First-principles data

compound, case, method, remark, "in-plane stress along the cell's 4.89 Å edge (of the equally strained bulk crystal, positive if tensile) [GPa]", "in-plane stress perpendicular to the cell's 4.89 Å edge (of the equally strained bulk crystal, positive if tensile) [GPa]", in-plane shear stress magnitude along the cell's 4.89 Å edge (of the equally strained bulk crystal) [GPa]
isolated slab with 8 metal-atom layers built from bulk ferroelectric Pca21 HfO2 in the (110) orientation, "biaxially strained by -3%, bare surfaces, polar axis [001]", r²SCAN+rVV10, not checked against measurements, -13.86, -16.54, 0.02